Calculated properties

r2SCAN+U gives Cr2O3F in Imma an ε_1 at 633 nm of 3.2 and a dielectric loss factor ε″ at 633 nm wavelength of 1.6.
r2SCAN+rVV10 predicts that YAgBi2 in P4/nmm has an ε_1 at 633 nm of 2.0 and a dielectric loss factor ε″ at 633 nm wavelength of 22.
r²SCAN predicts that Ni2GaGe2 in Pmmn has an ε_1 at 633 nm of -3.2 and a dielectric loss factor ε″ at 633 nm wavelength of 25.
r²SCAN predicts that La3Zn4Sn4 in C2/m has an ε_1 at 633 nm of 5.1 and a dielectric loss factor ε″ at 633 nm wavelength of 21.
r²SCAN predicts that MgTi2Ni3 in P4/mmm has an ε_1 at 633 nm of 4.7 and a dielectric loss factor ε″ at 633 nm wavelength of 12.
r²SCAN predicts that ZrPdP in Pnma has an ε_1 at 633 nm of 11 and a dielectric loss factor ε″ at 633 nm wavelength of 20.
r2SCAN+rVV10 predicts that La8AsTe4S3 in R-3m has an ε_1 at 633 nm of 0.73 and a dielectric loss factor ε″ at 633 nm wavelength of 2.5.
r²SCAN gives Sc2IrPtIn4 in Amm2 an ε_1 at 633 nm of 1.2 and a dielectric loss factor ε″ at 633 nm wavelength of 25.
r²SCAN predicts that W2AlGe3 in P4mm has an ε_1 at 633 nm of 20 and a dielectric loss factor ε″ at 633 nm wavelength of 21.
r²SCAN gives EuPt4Ag in F-43m an ε_1 at 633 nm of -9.3 and a dielectric loss factor ε″ at 633 nm wavelength of 17.
r²SCAN predicts that RhIn5 in Pmma has an ε_1 at 633 nm of -17 and a dielectric loss factor ε″ at 633 nm wavelength of 31.
r2SCAN+rVV10 predicts that MnH2Se2 in C2/m has an ε_1 at 633 nm of 3.7 and a dielectric loss factor ε″ at 633 nm wavelength of 8.1.
r²SCAN gives Ca2Ag3ZnAl4 in P-4m2 an ε_1 at 633 nm of -9.9 and a dielectric loss factor ε″ at 633 nm wavelength of 13.
r²SCAN predicts that MgCuGa5 in P4/mmm has an ε_1 at 633 nm of -28 and a dielectric loss factor ε″ at 633 nm wavelength of 27.
r²SCAN predicts that Zr2RhIrGe2 in Pmc21 has an ε_1 at 633 nm of 5.9 and a dielectric loss factor ε″ at 633 nm wavelength of 21.
r²SCAN predicts that TaAuAl2 in P4/mmm has an ε_1 at 633 nm of 5.1 and a dielectric loss factor ε″ at 633 nm wavelength of 15.
r²SCAN gives ordered RuGe0.5Si0.5 in P4/mmm an ε_1 at 633 nm of 6.4 and a dielectric loss factor ε″ at 633 nm wavelength of 13.
r²SCAN gives TaVNi in Amm2 an ε_1 at 633 nm of -3.2 and a dielectric loss factor ε″ at 633 nm wavelength of 28.
r²SCAN predicts that Hf3TaC2As2 in P3m1 has an ε_1 at 633 nm of 2.8 and a dielectric loss factor ε″ at 633 nm wavelength of 18.
r²SCAN predicts that Pt3AgAu2 in P-3m1 has an ε_1 at 633 nm of -9.9 and a dielectric loss factor ε″ at 633 nm wavelength of 18.
r²SCAN gives YAgZn17 in R3m an ε_1 at 633 nm of -11 and a dielectric loss factor ε″ at 633 nm wavelength of 31.
r²SCAN gives BaCuGaGe2 in I-4m2 an ε_1 at 633 nm of 8.2 and a dielectric loss factor ε″ at 633 nm wavelength of 23.
r²SCAN predicts that ZrPd6Zn in P4/mmm has an ε_1 at 633 nm of 17 and a dielectric loss factor ε″ at 633 nm wavelength of 33.
r²SCAN gives YPdAl3 in Pnma an ε_1 at 633 nm of -0.71 and a dielectric loss factor ε″ at 633 nm wavelength of 22.